added Co atom in a-Al3O3N, mean over cells' lowest sites
functional: PBEsol on r2SCAN geometries
remark: not checked against measurements; a learned potential made the glass; inside a band
E(0/-) - E_VBM: 3.46 eV

RhO(CH2CHCH2) adsorbed on the Rh (100) facet
functional: rev-vdW-DF2
remark: this method missed its lab check
formation energy referenced to solid Rh and gas-phase CH4, H2O and H2: 2.69 eV

intermediate in the aqueous cleavage of the Si-H bond of SiH(GeH3)2-H (a cluster model of SiGe) by F⁻ with NH4⁺, 3 further explicit waters, etchant at 1 mol/L, its parts already together, associative path; at this point: adduct
functional: B3LYP-D4/C-PCM
distance between the central Si and the leaving H: 1.488 Å
silicon–fluorine distance in the new bond: 1.842 Å
entering group–reaction centre–leaving group bond angle: 88 deg

wurtzite CdSe in P63mc, Ca on Cd's site, in the growth that favours it most, with chemical potentials relative to the elements of -3.2 eV for Ca and 0 eV for Cd
functional: r2SCAN+rVV10 with HSE06 band edges
remark: not checked against measurements
E_f(q = 0, E_F = E_VBM): 0.84 eV
defect formation energy E^f for a mid-gap Fermi level: 0.84 eV

indium gallium arsenide InGaAs2, As knock-on, CuAu-ordered zinc blende structure, bonded to 2 Ga and 2 In, 144-atom cell at 0 K, kicked along [-1 0.25 0.08], 41° from pointing at a bonded neighbour, on a line that passes 1.6 Å from the Ga atom 1.9 Å ahead, one trajectory after a recoil of 17.2 eV
functional: r2SCAN molecular dynamics
potential energy relative to the perfect crystal at 6.41 fs: 0.90 eV
potential energy relative to the perfect crystal at 8.14 fs: 1.44 eV
potential energy relative to the perfect crystal at 11.72 fs: 2.82 eV
potential energy relative to the perfect crystal at 19.51 fs: 5.23 eV
potential energy relative to the perfect crystal at 28.25 fs: 5.27 eV
potential energy relative to the perfect crystal at 39.94 fs: 6.15 eV

single chromium adatom at an A-type step, with its square microfacet, on Ir(111)
functional: r2SCAN+rVV10
remark: this method missed its lab check on barriers
diffusion barrier for hops on the terrace above the step: 0.149 eV
step-edge diffusion barrier (hopping along the step's foot): 0.594 eV
step-down diffusion barrier via the hopping mechanism, relative to the upper-edge site: 0.358 eV
E_ES (hopping), descent saddle relative to terrace saddle: 0.265 eV
exchange barrier for interlayer transport down the step, measured from the upper-edge site: 0.937 eV
saddle-point energy for step descent by exchange relative to the terrace-diffusion saddle point: 0.843 eV

clean monoclinic HfO2(-111) slab, F atom (bonded to C; F-C 1.37 Å) of intact adsorbed hexafluorobutadiene, coverage 0.76 per nm²
functional: r2SCAN+rVV10
remark: at best metastable, as a reacted form is lower
perpendicular height above the outermost heavy atom of the adsorbate-free substrate: 1.7 Å

amorphous Ga2O3 (a-Ga2O3), O atom (bonded to 3 Ga at 1.84 to 2.00 Å), defect-free, quenched sample 7
functional: DFT (r2SCAN)
remark: such values missed their lab check; a learned potential made the glass
¹⁷O C_Q: 5.99 MHz
asymmetry parameter η of the electric field gradient tensor: 0.30

zinc oxide ZnO, Ba_Zn, neutral, 1e20 defects/cm³
functional: PBEsol (partly with r2SCAN force constants) + T-matrix and Boltzmann transport
remark: the same calculation in r2SCAN missed its lab check; may not be converged in the phonon mesh
lattice thermal conductivity perpendicular to the c axis at 300 K: 23.7 W/(m K)
κ_ph(300 K) along c: 27.7 W/(m K)

gaseous AlMe(NiPr2), name: (diisopropylamido)(methyl)aluminium
functional: binary-encounter-Bethe (BEB) theory on G0W0 levels//ωB97X-D3(BJ)
remark: not checked against measurements
ionization rate constant K_iz for Maxwellian electrons at T_e = 2 eV: 1.2e-15 m³/s
ionization rate constant K_iz for Maxwellian electrons at T_e = 3 eV: 7.4e-15 m³/s
ionization rate constant K_iz for Maxwellian electrons at T_e = 5 eV: 4.2e-14 m³/s
ionization rate constant K_iz for Maxwellian electrons at T_e = 10 eV: 2e-13 m³/s

hydroxylated α-Al2O3(0001), with 5.1 terminal OH and 5.1 bridging OH per nm², C atom (bonded to H, N and C; one of 2 alike) of intact adsorbed pyridine, coverage 0.73 per nm²
functional: PBEsol ΔSCF on r2SCAN+rVV10 geometries
remark: a bond of the surface opens
binding energy E_b of the carbon 1s level with respect to the vacuum level of the surface without adsorbates (calibrated to one measured line): 292.02 eV

gaseous Mn(OH)(Me-amd), name: (N,N'-dimethylacetamidinato)(hydroxo)manganese
functional: G0W0@ωB97X-D3(BJ)//ωB97X-D3(BJ)
remark: not checked against measurements
IE of occupied level 7, numbered from the top with degenerate levels merged: 10.4 eV
IE of occupied level 8, numbered from the top with degenerate levels merged: 10.7 eV
IE of occupied level 9, numbered from the top with degenerate levels merged: 11.0 eV
IE of occupied level 10, numbered from the top with degenerate levels merged: 11.4 eV
IE of occupied level 11, numbered from the top with degenerate levels merged: 11.5 eV
IE of occupied level 12, numbered from the top with degenerate levels merged: 11.7 eV

Si, As_Si-Cl_i complex, net spin 1 μB at charge +1 and 0 μB at charge 0, in a metastable form at charge +1
functional: DD-r2SCAN
remark: it has rearranged away from the named sites; one charge is never the lowest (negative U); such barriers missed their lab check, and real ones can be far lower
nonradiative electron capture barrier in the Marcus approximation, charge state +1 before capture: 0.39 eV
classical barrier for hole capture at charge state 0 (configuration-coordinate diagram): 0.01 eV
Marcus barrier height for hole trapping at the defect with charge 0: 0.01 eV

Sb2Te3 in R-3m, tetradymite structure, in tension along [10-10], other stresses relaxed
functional: rev-vdW-DF2
tensile stress (true) at 1% extension: 0.51 GPa
tensile stress (true) at 2.5% extension: 1.23 GPa
tensile stress (true) at 5% extension: 2.35 GPa

hexagonal La2O3 in P-3m1, Ge_La-H_i complex, charge +1, spin 1/2, about Cs symmetry
functional: PBEsol on HSE06 geometries
remark: this charge is never the stable one
net unpaired spin on all germanium atoms combined: 0.31 electrons
net unpaired spin on all hydrogen atoms combined: 0.10 electrons
net unpaired spin on all lanthanum atoms combined: 0.09 electrons
net unpaired spin on all oxygen atoms combined: 0.51 electrons

reaction in which HO2⁻ in water oxidizes the silicon–silicon bond of the Si model cluster SiF3-SiH3, 3 further explicit waters, etchant at 1 mol/L, multistep oxidation
functional: PBE0-D3(BJ)/SMD//B3LYP-D4
remark: this method missed its lab check
Gibbs energy of the fourth transition state relative to the separated reactants (Si-O forms, Si-Si breaks, O-O breaks and H transfer, 25 °C): -23.9 kJ/mol

Si–O bond cleavage in the low-k organosilicate cluster model Si(CH3)(OH)2–OSi(OH)3 by HF2⁻ with NH4⁺ in aqueous solution, 3 further explicit waters, etchant at 1 mol/L, its parts already together, associative path
functional: r2SCAN-D4/SMD//B3LYP-D4
remark: this method missed its lab check
ΔG_RC relative to isolated reactants (T = 25 °C): -9.5 kJ mol⁻¹
ΔG‡(TS1) relative to separated reactants (Si–F formation + 2 H transfers, 25 °C): 43.6 kJ mol⁻¹
relative free energy ΔG of the adduct IM1 at 25 °C (separated reactants taken as zero): 21.0 kJ mol⁻¹
ΔG(separated reactants → TS2) at 25 °C (H transfer): 34.7 kJ mol⁻¹
relative Gibbs energy of the adduct INT2 (25 °C, separated reactants as zero): 29.8 kJ mol⁻¹
Gibbs free energy of TS3 (H transfer) relative to the separated reactants at 25 °C: 37.5 kJ mol⁻¹

amorphous In-Ga-Zn oxide (In:Ga:Zn = 3:2:1), O atom (neighbours Ga at 1.84 Å (which has 4 O), Ga at 1.92 Å (5 O), In at 2.08 Å (6 O)), defect-free, quenched sample 3, 1 eV broadening, energy scale calibrated to ZnO's measured peak
functional: LAK with a full core hole on r2SCAN geometries
remark: such values missed their lab check; a learned potential made the glass
E_onset (O K-edge, σ = 0.25 Mb): 532.17 eV
normalized first moment of the O K-edge XAS spectrum over 528–548 eV: 538.86 eV
O K-edge NEXAFS peak position (1st of 4): 534.0 eV
energy of the 2nd of 4 peaks in the O K-edge XANES: 535.9 eV
energy of the 3rd of 4 absorption maxima at the oxygen K edge: 538.3 eV
photon energy of the 4th of 4 absorption maxima at the oxygen K edge: 541.8 eV

transition-state structure for F diffusing into NiAl(100) (Al termination), the most weakly bound atom of an adsorbed layer of 10.6 F atoms/nm² (7 per cell), with the others left on the surface, between its most stable site up to 2.15 Å deep and that 2.15 to 4.3 Å deep
functional: rev-vdW-DF2
remark: run without spin, though it may be magnetic
vibrational wavenumber of F in the frozen host (lower of two modes normal to the path): 316 cm⁻¹
F vib. freq. (fixed host, higher of 2 modes ⊥ to path): 392 cm⁻¹

oxygen-vacancy–sulfur complex near the interface of an amorphous Al2O3 film on amorphous InGaZnO4, 0.2 Å into the amorphous InGaZnO4 from interface 1
functional: HISS
remark: one site in one model; a lower structure may be missing; the passivant doesn't stay bonded at the defect; includes a wider rearrangement of the stack; an unsure charge correction; its depth differs with its charge; not checked against measurements
binding energy of S relative to a free S atom (positive if bound), Fermi level at the VBM of amorphous InGaZnO4: 12.58 eV
binding energy with respect to atomic S (positive = exothermic binding) at E_F = E_V + E_g/2 of amorphous InGaZnO4: 5.48 eV

lead zirconium titanium oxide Pb2ZrTiO6 in R3m, P_O, on the 9b site with 1 Zr + 1 Ti + 1 Pb neighbours at a mean 2.19 Å, with the pure elements as reservoirs
functional: rev-vdW-DF2 with HSE06 band edges
remark: an unsure finite-size correction; not checked against measurements
defect formation energy E^f for a mid-gap Fermi level: 4.40 eV
q minimizing the formation energy E_f(q) at E_F = E_g/2 above the VBM: 7 e

exchange reaction AlHF2(g) + BH3(g) → AlH2F(g) + BH2F(g)
functional: collision-limit rate theory on ωB97M-V//ωB97X-D3(BJ)
remark: not checked against measurements; no saddle was found, and the real rate may be far lower; the pair may be trapped as a complex
log10 per-collision reaction probability (upper bound, 100 °C, high-pressure limit): -4.4
log10 per-collision reaction probability (upper bound, 200 °C, high-pressure limit): -3.4
log10 per-collision reaction probability (upper bound, 300 °C, high-pressure limit): -2.7
log10 per-collision reaction probability (upper bound, 400 °C, high-pressure limit): -2.3

a Si dangling bond (backed by two O and one Si) near the interface of SiO2 on Si(110), 1.4 Å into the amorphous SiO2 from interface 1, total charge 0, reaction: Si-H + NH3 → Si-NH2 + H2
functional: DFT (r2SCAN)
remark: one path at one site in one model; an end point may not be fully relaxed; more than one step, with one saddle converged; the path dips below its start; only H's modes are counted; not checked against measurements
ZPE correction to the forward barrier (H): -0.188 eV
zero-point energy correction to the forward activation energy, with deuterium: -0.133 eV
ΔZPE‡_rev (H): 0.043 eV
ΔZPE‡_rev (D): 0.030 eV
ZPE correction to the reaction energy (H): -0.231 eV
ZPE correction to the reaction energy (D): -0.163 eV

interfacial Cu at coincident Ir(111)/w-AlN(000-1) (N-terminated), substituting on the most open Ir site, one solute atom per 0.77 nm², matched at 4:3 surface cells, rotated by 30°, AlN strained by 1% and 1%
functional: DFT (r2SCAN)
remark: not checked against measurements; an idealized interface, with no sites tried inside the AlN
energy of the segregated solute minus that of the solute on a substitutional site in bulk Ir: -0.41 eV

amorphous SiOₓ with x = 1.75 (modelled as Si40O70), one NH3 molecule
functional: r2SCAN+rVV10
remark: not checked against measurements; the glass is a bond-switching model; in some cells a lower path may be missing
median permeation barrier over 5 cells (highest point on the lowest-barrier path through the glass, relative to the free gas): 0.42 eV
ZPE-corrected permeation barrier (highest point on the lowest-barrier path through the glass, relative to the free gas, median of 5 cells): 0.58 eV
median migration energy E_m of 5 model cells (deepest site to the peak of the lowest-barrier path across the glass): 1.11 eV
E_top − E_site for diffusion, ZPE included (highest point of the easiest path through the glass above the lowest-energy site, 5-cell median): 1.15 eV

gas-phase dissociation TiCl4(NCMe) → TiCl4 + MeCN, NCMe: acetonitrile
functional: CCSD(T)//ωB97X-D3(BJ)
remark: not checked against measurements; some of this molecule's thresholds have a large triples correction
0 K bond dissociation energy: 0.40 eV

indium zinc oxide (amorphous, 2 In per 1 Zn), Zn atom (bonded to 4 O; 3.70 Å from the defect) at interstitial H (charge -1; as H on metal; nearest metals Zn at 1.7 Å, In at 1.9 Å, In at 2.7 Å, In at 3.1 Å and In at 3.2 Å)
functional: HSE06 on r2SCAN geometries
remark: such values missed their lab check; a learned potential made the glass; usually not the lowest form at this charge
QCC C_Q for Zn-67: -11.6 MHz

O-site N with added H close to the a-Al2O3/a-InGa3Zn2O8 interface, 0.2 Å into the amorphous InGa3Zn2O8 from interface 1
functional: hybrid DFT (HSE06)
remark: one site in one model; includes a wider rearrangement of the stack; an unsure charge correction; the passivant doesn't stay bonded at the defect; its depth differs with its charge; not checked against measurements
binding energy of H relative to interstitial H at 5.5 Å into the amorphous InGa3Zn2O8, positive for bound, E_F at the a-InGa3Zn2O8 midgap: 0.25 eV

AlH(CH3) adsorbed on Al-terminated θ-CuAl2(001) precovered with 3.8 (Cp) per nm², 1.83 nm² cell
functional: rev-vdW-DF2
remark: this method missed its lab check on clean surfaces; the surface itself rearranges; an adsorbed state may be short-lived; the search may have missed a lower arrangement of the layer; the clean surface's cell may differ in width
E_ads − E_ads(clean surface), positive if weaker: 1.13 eV

3C-SiC in F-43m, C_i, net spin 0 μB at charge +2 and 1 μB at charge +1
functional: DD-r2SCAN
E(2+/+) - E_VBM: 1.13 eV
E_CBM - E(2+/+): 1.47 eV

Hf(NH3)I2* → HfI2* + NH3* on Hf/N-terminated HfN(100)
functional: harmonic transition-state theory on rev-vdW-DF2
remark: this method missed its lab check on barriers
log10(k_f/s⁻¹) at 200 °C: 6.6
log10(k_f/s⁻¹) at 300 °C: 7.7
log10(k_f/s⁻¹) at 400 °C: 8.5
log10 of the reverse rate coefficient in s⁻¹ per surface site at 300 °C, for unit coverages of the reacting species: 6.0

hafnium zirconium oxide HfZrO4 in Pc, Sc_Hf-H_i complex, an ordered alloy, in its lowest form at each charge
functional: DFT (r2SCAN)
remark: not checked against measurements
relaxation volume of the defect with charge 0: 1.6 Å^3
dE_f/dε for biaxial strain in the (001) plane, tension positive, q = 0: -13 meV/%
dE_f/dε (uniaxial stress ∥ [100], tensile ε > 0, q = 0): -4 meV/%